Calculated properties

## BiCaK (P4/nmm, #129)
optB86b-vdW results
average volume per atom: 39.6 Å^3/atom

## Li3NbS4 (I-42m)
r2SCAN results
density: 2.31 g/cm³
ΔE vs. competing phases: -10 meV/atom
experiment: Li3NbS4 (rock salt): density 2.92 g/cm³ (powder, mechanochemically prepared, may contain amorphous phase, gas pycnometry)

## FO2Os (Cc, #9)
r2SCAN+rVV10 results
average volume per atom: 11.7 Å^3/atom

## AsPtU (Cc, #9)
r2SCAN results
density: 13.17 g/cm³
atomization energy per atom: 5.65 eV per atom
density of states at the Fermi energy: 0.717 per eV per atom

## Ag2BaGeSe4 (I222)
HSE06 results
calculated E_g^dir: 0.92 eV
experiment: band gap 1.57 eV (orthorhombic)

## Bi2O6TiZn (P4mm, #99)
HSE06+D3 results
average volume per atom: 13.0 Å^3/atom

## KO12Sb5Zn (C2/m, #12)
r2SCAN results
net spin moment: 0.00 μ_B/atom

## BeIrTa (Pnma, #62)
PBE results
ΔE_f: -0.43 eV per atom